Simulation summary

C14H15N5O in P-1; r2SCAN+rVV10; electron DOS effective mass 11 m_e; effective density of states at the conduction band edge at 300 K 9.4e+20 per cm³; splitting between the lowest and second-lowest conduction bands 0.07 eV; effective mass of holes 1.8 m_e; hole DOS mass m_dh 4.0 m_e; VB effective density of states at 300 K 2e+20 per cm³
LiO3RbZn2 in P4_2/mnm; r2SCAN; electron DOS effective mass 0.34 m_e; effective density of states at the conduction band edge at 300 K 5e+18 per cm³; splitting between the lowest and second-lowest conduction bands 1.24 eV; effective mass of holes 3.9 m_e; hole DOS mass m_dh 6.1 m_e; VB effective density of states at 300 K 3.7e+20 per cm³